DFT results

With HSE06 hybrid DFT, we obtain for Ni2PdCuIn2 (P-6m2) a lowest ω_opt(Γ) (< 0 if imaginary) of -65.86 cm⁻¹.
Calculations on PbRbK3P2 (R3m) with PET-MAD-S 1.6 (machine-learned potential) yield a lowest ω_opt(Γ) (< 0 if imaginary) of -145.7 cm⁻¹.
Calculations on C3H12GaN (R3m) with vdW-DF3-opt1 yield a lowest ω_opt(Γ) (< 0 if imaginary) of -65.52 cm⁻¹.
Calculations on Cd2Pd (C2/m) with MACE-MPA-0 (machine-learned potential) yield a lowest ω_opt(Γ) (< 0 if imaginary) of 55.22 cm⁻¹.
Calculations on monoclinic benzene (C6H6) (at 0.5 GPa) with HSE06+D3 yield a lowest ω_opt(Γ) (< 0 if imaginary) of 51.93 cm⁻¹.
Calculations on NiPt2Ta3 (P2_1/m) with r2SCAN meta-GGA yield a lowest ω_opt(Γ) (< 0 if imaginary) of 54.86 cm⁻¹.
With SevenNet-0+D3(BJ) (machine-learned potential), we obtain for Si6H16O4P2 (P-1) (remark: doubtful: it relaxed to a cell whose proportions differ from the given one's by over 8%) a lowest ω_opt(Γ) (< 0 if imaginary) of 59.48 cm⁻¹.
With MACE-MPA-0 (machine-learned potential), we obtain for ZnTa2O6 (P42/mnm) a lowest ω_opt(Γ) (< 0 if imaginary) of 41.16 cm⁻¹.
Calculations on GaPtLaSi (Cmcm) with DFT (PBEsol) yield a lowest ω_opt(Γ) (< 0 if imaginary) of 73.71 cm⁻¹.
Calculations on FeHf2N (R-3m) with MACE-MPA-0 (machine-learned potential) yield a lowest ω_opt(Γ) (< 0 if imaginary) of 64.13 cm⁻¹.
With PET-OMat-S (machine-learned potential), we obtain for Ti4RuAlC2 (P-6m2) a lowest ω_opt(Γ) (< 0 if imaginary) of 68.05 cm⁻¹.
Calculations on SrCuSBr (P4/nmm) with PET-MAD-S 1.6+D3(BJ) (machine-learned potential) yield a lowest ω_opt(Γ) (< 0 if imaginary) of 37.44 cm⁻¹.
Calculations on Ta2TiNb2C5 (R3m) with SevenNet-l3i5 (machine-learned potential) yield a lowest ω_opt(Γ) (< 0 if imaginary) of 76.74 cm⁻¹.
With PET-OMAD-S+D3(BJ) (machine-learned potential), we obtain for Cs2HI (P4/mbm) (+1% biaxial strain in the (001) plane, other dimensions held) a lowest ω_opt(Γ) (< 0 if imaginary) of -37.56 cm⁻¹.
Calculations on Sn6Ge5Pb (P3m1) with PET-MAD-S 1.6 (machine-learned potential) yield a lowest ω_opt(Γ) (< 0 if imaginary) of 19.81 cm⁻¹.
With SevenNet-0 (machine-learned potential), we obtain for Cs2AgCuTe2 (P-6m2) a lowest ω_opt(Γ) (< 0 if imaginary) of 24.82 cm⁻¹.
With SevenNet-l3i5 (machine-learned potential), we obtain for Na4K2I5Cl (C2/m) a lowest ω_opt(Γ) (< 0 if imaginary) of -40.06 cm⁻¹.
Calculations on C2H12Ga2N2 (P2_1/c) (at 2 GPa) with PET-OMat-S+D3(BJ) (machine-learned potential) yield a lowest ω_opt(Γ) (< 0 if imaginary) of 40.13 cm⁻¹.
With HSE06 hybrid DFT, we obtain for Sr4Hg3Ga (Pmm2) a lowest ω_opt(Γ) (< 0 if imaginary) of 29.09 cm⁻¹.
With DFT (PBEsol), we obtain for CaN6 (P2_1/m) a lowest ω_opt(Γ) (< 0 if imaginary) of 52.01 cm⁻¹, a mean clamped-ion dielectric constant of 3.209 and a n_avg (long-wavelength limit, mean over directions) of 1.792.
Calculations on In3CuP2Te2 (P-4m2) with r2SCAN meta-GGA yield a lowest ω_opt(Γ) (< 0 if imaginary) of 50.00 cm⁻¹.
Calculations on SrYMg4Pt2 (Amm2) with MACE-MPA-0 (machine-learned potential) yield a lowest ω_opt(Γ) (< 0 if imaginary) of 54.85 cm⁻¹.
With DFT (PBEsol), we obtain for ZnMg3N2O (P4/mmm) a lowest ω_opt(Γ) (< 0 if imaginary) of 151.9 cm⁻¹.
Calculations on GaInAs2 (P3m1) (on the lattice of InGaP2) with r2SCAN meta-GGA yield a lowest ω_opt(Γ) (< 0 if imaginary) of 37.05 cm⁻¹.